Simulation summary

| Compound | Symmetry | Functional | Remark | Net magnetic moment [μB per atom] |
|---|---|---|---|---|
| PtTeS | P6_3/mmc | r2SCAN+rVV10 | - | 0.00 |
| KCo2O4 | P2_1/m | r2SCAN+U | - | 0.00 |
| KVOF3 | Cm | r2SCAN+rVV10 | - | 0.00 |
| MgMn2As2 | Cm | r2SCAN meta-GGA | - | 0.00 |
| VCr2SiB4 | Pmmm | GGA-PBE | - | 0.00 |
| Rb4HgAs2 | R-3m | r2SCAN+rVV10 | - | 0.00 |
| Na5AuBi2 | I4/mcm | r2SCAN+rVV10 | - | 0.00 |
| Sr2OsO6 | Fm-3m | GGA-PBE | - | 0.00 |
| MgFeGe2O6 | C2/c | r2SCAN+U | - | 0.00 |
| MnI2·2H2O | C2/m | r2SCAN+U+rVV10 | - | 0.00 |
| Cr4NiB4H | Immm | r2SCAN meta-GGA | - | 0.00 |
| Cs2PtP2 | Cmcm | GGA-PBE | - | 0.00 |
| Cs2MnO3 | C2/c | r2SCAN+U | - | 0.00 |
| Ca4In2N | I4_1/amd | GGA-PBE | - | 0.00 |
| LaCu4Cl12 | Im-3 | r2SCAN meta-GGA | - | 0.00 |
| PbSeS6 | C2 | GGA-PBE | - | 0.00 |
| VSeCl | P-3m1 | r2SCAN+rVV10 | the magnetic order is undecided | 0.00 |
| V3SiN | Cmcm | r2SCAN meta-GGA | - | 0.00 |
| Ta2ZnAl3 | R-3m | r2SCAN meta-GGA | - | 0.00 |
| Li3LaFeN3 | R-3 | r2SCAN+rVV10 | - | 0.00 |
| ZnFeBTe4O12 | I2_12_12_1 | r2SCAN+U | - | 0.00 |
| Sr2InPaO6 | I4/m | GGA-PBE | - | 0.00 |
| WOCl2 | P4_2/mcm | r2SCAN+U | the magnetic order is undecided | 0.50 |
| Pr2CoAlO6 | P21/c | r2SCAN meta-GGA | 4f moments left out | 0.00 |